At the B3LYP-D4/C-PCM with 12 explicit outer waters level, [Ga(C6H5O3)(H2O)4]2+ in water (octahedral, singlet, ligand bound by 1 carbonyl O and 1 phenolic O; ligand, in any protonation state: maltolate) shows a mean bond length from Ga to the ligand's phenolic O of 1.971 Å, a mean bond length from Ga to the ligand's carbonyl O of 2.007 Å, a mean Ga–O(H2O) bond length of 2.005 Å, a number of solute–H···OH₂ hydrogen bonds to the outer waters of 8 and a number of hydrogen bonds accepted from outer-sphere water molecules of 3.